At the r2SCAN meta-GGA level, AgSbSSe in R3m, no. 160 shows a directional harmonic mean hole mass ⟨1/mh*⟩⁻¹ of 0.188 m_e.
At the DFT (PBEsol) level, As2O5 in Fdd2 (+2.4% biaxial strain in the (100) plane) shows a unit cell dimension a of 8.462 Å, a b of 18.17 Å, a c-axis length of 5.802 Å, a mass density of 3.422 g/cm3, a nearest-neighbor distance averaged over all atoms of 1.685 Å and a minimum first-shell distance around As of 1.624 Å. When unstrained As2O5 (phase not stated) is measured, the density is 4.32 g/cm³ (described as amorphous powder).